Computed values

a-In-Zn-O (cation ratio In:Zn = 5:1), O atom (bonded to 4 In at 2.11 to 2.46 Å), defect-free, melt-quenched sample 4 / LAK on r2SCAN geometries (remark: such values missed their lab check; a learned potential made the glass) / quadrupole coupling C_Q of ¹⁷O: 3.28 MHz
amorphous Ga-Zn oxide (Ga:Zn = 1:5), O atom (bonded to 1 Ga and 3 Zn; 3.87 Å from the defect) at an O vacancy (charge +2; the missing O was bonded to 4 Zn; nearest metals Zn at 1.9 Å, Zn at 2.0 Å, Zn at 2.3 Å, Zn at 2.4 Å and Ga at 2.9 Å) / LAK on r2SCAN geometries (remark: such values missed their lab check; a learned potential made the glass) / quadrupole coupling C_Q of ¹⁷O: 2.98 MHz
amorphous In-Ga-Zn oxide (In:Ga:Zn = 1:4:1), O atom (bonded to 1 In and 2 Ga; 3.41 Å from the defect) at interstitial H (charge -1; as H on metal; nearest metals Zn at 1.8 Å, In at 1.9 Å, Ga at 2.9 Å, Zn at 2.9 Å and In at 3.1 Å) / LAK on r2SCAN geometries (remark: such values missed their lab check; a learned potential made the glass; usually not the lowest form at this charge) / quadrupole coupling C_Q of ¹⁷O: 5.45 MHz
a-In-Zn-O (cation ratio In:Zn = 1:2), O atom (bonded to 3 In and 1 Zn; 3.41 Å from the defect) at an O vacancy holding one H (charge +1; as H on metal; the missing O was bonded to 4 Zn; nearest metals Zn at 1.9 Å, Zn at 1.9 Å, Zn at 2.0 Å, Zn at 2.5 Å and Zn at 3.5 Å) / HSE06 on r2SCAN geometries (remark: such values missed their lab check; a learned potential made the glass; the sign means little, as η is near 1) / quadrupole coupling C_Q of ¹⁷O: -1.87 MHz
non-crystalline In–Ga–Zn oxide with [In]:[Ga]:[Zn] = 2:3:1, O atom (bonded to 2 In and 2 Ga; to 1 In and 2 Ga without the defect; 2.42 Å from the defect) at an O vacancy with one H 5.5 Å away (charge +1; as H on metal; the missing O was bonded to 1 In and 2 Ga; the metals nearest to the vacant site are Ga at 1.8 Å, Ga at 2.1 Å, In at 2.3 Å, Ga at 2.8 Å and Ga at 3.3 Å) / DFT-r2SCAN (remark: such values missed their lab check; a learned potential made the glass) / quadrupole coupling C_Q of ¹⁷O: 3.89 MHz / field-gradient asymmetry η: 0.26
non-crystalline In–Ga–Zn oxide with [In]:[Ga]:[Zn] = 2:1:3, O atom (bonded to 1 Ga and 3 Zn; 2.79 Å from the defect) at interstitial H (charge +1; as a hydroxyl; nearest metals In at 2.4 Å, Zn at 2.4 Å, Zn at 2.5 Å, Zn at 2.6 Å and Zn at 2.7 Å) / HSE06 on r2SCAN geometries (remark: such values missed their lab check; a learned potential made the glass; the sign means little, as η is near 1) / quadrupole coupling C_Q of ¹⁷O: -3.02 MHz
melt-quenched amorphous InGaZnO4 (quench rate 270 K/ps), O atom (bonded to 2 Ga and 1 Zn; 3.71 Å from the defect) at an O vacancy with one H 2.1 Å away (charge -1; as H on metal; the missing O was bonded to 1 Ga and 3 Zn; the metals nearest to the vacant site are Ga at 1.7 Å, Zn at 1.8 Å, Zn at 2.0 Å, Zn at 2.6 Å and Zn at 2.7 Å) / HSE06 on r2SCAN geometries (remark: such values missed their lab check; a learned potential made the glass; it may ionize in a larger cell; metals trap two of the electrons, and in HSE06 such forms are almost never as stable as charge +1; includes a lasting rearrangement of the glass) / quadrupole coupling C_Q of ¹⁷O: 3.80 MHz
amorphous Ga-Zn oxide (Ga:Zn = 5:1), O atom (bonded to 3 Ga at 1.82 to 1.93 Å), defect-free, quenched sample 7 / r2SCAN with semicore states (remark: such values missed their lab check; a learned potential made the glass) / quadrupole coupling C_Q of ¹⁷O: 6.40 MHz
amorphous In-Ga-Zn oxide (In:Ga:Zn = 4:1:1), O atom (bonded to 1 In, 1 Ga and 1 Zn at 1.82 to 2.10 Å), defect-free, quenched sample 7 / r2SCAN with semicore states (remark: such values missed their lab check; a learned potential made the glass) / quadrupole coupling C_Q of ¹⁷O: 5.55 MHz
non-crystalline In–Ga–Zn oxide with [In]:[Ga]:[Zn] = 2:1:2, O atom (bonded to 2 In and 1 Zn at 1.93 to 2.19 Å), defect-free, melt-quenched sample 5 / LAK on r2SCAN geometries (remark: such values missed their lab check; a learned potential made the glass) / quadrupole coupling C_Q of ¹⁷O: 4.99 MHz
a-In-Ga-O (cation ratio In:Ga = 2:1), O atom (bonded to 2 In and 1 Ga; 3.71 Å from the defect) at interstitial H (charge +1; as a hydroxyl; nearest metals In at 2.5 Å, In at 2.7 Å, Ga at 2.7 Å, In at 2.7 Å and In at 2.9 Å) / LAK on r2SCAN geometries (remark: such values missed their lab check; a learned potential made the glass) / quadrupole coupling C_Q of ¹⁷O: 4.28 MHz
a-In-Ga-O (cation ratio In:Ga = 1:1), O atom (bonded to 1 In and 2 Ga; 3.30 Å from the defect) at an O vacancy (charge +2; the missing O was bonded to 2 In and 1 Ga; nearest metals In at 2.1 Å, In at 2.7 Å, Ga at 3.0 Å, Ga at 3.0 Å and Ga at 3.2 Å) / LAK on r2SCAN geometries (remark: such values missed their lab check; a learned potential made the glass; includes a lasting rearrangement of the glass) / quadrupole coupling C_Q of ¹⁷O: 5.18 MHz
amorphous Ga-Zn oxide (Ga:Zn = 1:1), O atom (bonded to 1 Ga and 2 Zn; 3.58 Å from the defect) at an O vacancy (charge +2; the missing O was bonded to 2 Ga and 2 Zn; nearest metals Ga at 1.9 Å, Zn at 2.2 Å, Zn at 2.3 Å, Ga at 3.3 Å and Zn at 3.6 Å) / DFT-r2SCAN (remark: such values missed their lab check; a learned potential made the glass; includes a lasting rearrangement of the glass) / quadrupole coupling C_Q of ¹⁷O: 4.61 MHz / field-gradient asymmetry η: 0.63
amorphous In-Zn oxide (In:Zn = 2:1), O atom (bonded to 4 In; 3.27 Å from the defect) at an O vacancy with one H 3.3 Å away (charge -1; as H on metal; the missing O was bonded to 3 In and 1 Zn; the metals nearest to the vacant site are In at 1.8 Å, In at 1.9 Å, In at 2.0 Å, In at 3.4 Å and In at 3.5 Å) / HSE06 on r2SCAN geometries (remark: such values missed their lab check; a learned potential made the glass; metals trap two of the electrons, and in HSE06 such forms are almost never as stable as charge +1) / quadrupole coupling C_Q of ¹⁷O: 3.29 MHz
a-Ga-Zn-O (cation ratio Ga:Zn = 1:2), O atom (bonded to 1 Ga and 3 Zn; 2.91 Å from the defect) at interstitial H (charge -1; as H on metal; nearest metals Zn at 1.7 Å, Zn at 1.8 Å, Zn at 1.9 Å, Zn at 2.6 Å and Zn at 3.3 Å) / LAK on r2SCAN geometries (remark: such values missed their lab check; a learned potential made the glass; usually not the lowest form at this charge) / quadrupole coupling C_Q of ¹⁷O: -2.60 MHz
a-In-Ga-O (cation ratio In:Ga = 1:2), O atom (bonded to 1 In and 2 Ga; 3.27 Å from the defect) at interstitial H (charge -1; as H on metal; nearest metals Ga at 1.7 Å, In at 1.9 Å, Ga at 3.0 Å, Ga at 3.3 Å and In at 3.3 Å) / DFT-r2SCAN (remark: such values missed their lab check; a learned potential made the glass; usually not the lowest form at this charge) / quadrupole coupling C_Q of ¹⁷O: 5.01 MHz / field-gradient asymmetry η: 0.36
a-Ga-Zn-O (cation ratio Ga:Zn = 2:1), O atom (bonded to 3 Ga; 3.64 Å from the defect) at interstitial H (charge +1; as a hydroxyl; nearest metals Ga at 2.3 Å, Zn at 2.5 Å, Zn at 2.5 Å, Ga at 2.9 Å and Ga at 3.1 Å) / LAK on r2SCAN geometries (remark: such values missed their lab check; a learned potential made the glass) / quadrupole coupling C_Q of ¹⁷O: -4.00 MHz
a-In-Ga-O (cation ratio In:Ga = 3:1), O atom (bonded to 1 In and 2 Ga; to 2 In and 2 Ga without the defect; 3.27 Å from the defect) at an O vacancy (charge +2; the missing O was bonded to 3 In and 1 Ga; nearest metals In at 1.9 Å, In at 2.2 Å, Ga at 2.4 Å, In at 2.6 Å and In at 3.3 Å) / HSE06 on r2SCAN geometries (remark: such values missed their lab check; a learned potential made the glass) / quadrupole coupling C_Q of ¹⁷O: 2.89 MHz
a-In-Zn-O (cation ratio In:Zn = 1:3), O atom (bonded to 1 In and 3 Zn; 3.42 Å from the defect) at an O vacancy (charge +2; the missing O was bonded to 2 In and 1 Zn; nearest metals In at 2.4 Å, In at 2.4 Å, Zn at 2.7 Å, Zn at 3.0 Å and Zn at 3.4 Å) / LAK on r2SCAN geometries (remark: such values missed their lab check; a learned potential made the glass) / quadrupole coupling C_Q of ¹⁷O: 2.41 MHz
amorphous In-Ga-Zn oxide (In:Ga:Zn = 5:1:3), O atom (bonded to 3 In; 3.91 Å from the defect) at interstitial H (charge +1; as a hydroxyl; nearest metals Ga at 2.3 Å, In at 2.5 Å, Ga at 2.8 Å, In at 2.9 Å and Zn at 3.0 Å) / DFT-r2SCAN (remark: such values missed their lab check; a learned potential made the glass; includes a lasting rearrangement of the glass) / quadrupole coupling C_Q of ¹⁷O: 5.28 MHz / field-gradient asymmetry η: 0.44
a-In-Ga-O (cation ratio In:Ga = 1:5), O atom (bonded to 1 In and 2 Ga; 3.20 Å from the defect) at interstitial H (charge -1; as a hydroxyl; nearest metals Ga at 2.4 Å, In at 2.6 Å, Ga at 2.7 Å, Ga at 2.9 Å and Ga at 2.9 Å) / LAK on r2SCAN geometries (remark: such values missed their lab check; a learned potential made the glass; metals trap two of the electrons, and in HSE06 such forms are almost never as stable as charge +1) / quadrupole coupling C_Q of ¹⁷O: 4.61 MHz
amorphous In-Ga-Zn oxide (In:Ga:Zn = 5:1:6), O atom (bonded to 2 In and 2 Zn; 3.39 Å from the defect) at interstitial H (charge -1; as a hydroxyl; nearest metals Zn at 2.4 Å, Zn at 2.4 Å, Zn at 2.4 Å, Ga at 2.6 Å and In at 2.7 Å) / LAK on r2SCAN geometries (remark: such values missed their lab check; a learned potential made the glass; it may ionize in a larger cell; metals trap two of the electrons, and in HSE06 such forms are almost never as stable as charge +1; includes a lasting rearrangement of the glass) / quadrupole coupling C_Q of ¹⁷O: -2.17 MHz
non-crystalline In–Ga–Zn oxide with [In]:[Ga]:[Zn] = 10:1:1, O atom (bonded to 4 In; 2.72 Å from the defect) at an O vacancy (charge +2; the missing O was bonded to 4 In; nearest metals In at 2.1 Å, In at 2.4 Å, In at 2.4 Å, In at 2.7 Å and In at 3.6 Å) / LAK on r2SCAN geometries (remark: such values missed their lab check; a learned potential made the glass; the sign means little, as η is near 1) / quadrupole coupling C_Q of ¹⁷O: 2.20 MHz
amorphous Ga2O3, O atom (bonded to 3 Ga at 1.85 to 1.99 Å), defect-free, quenched sample 7 / r2SCAN with semicore states (remark: such values missed their lab check; a learned potential made the glass) / quadrupole coupling C_Q of ¹⁷O: 5.07 MHz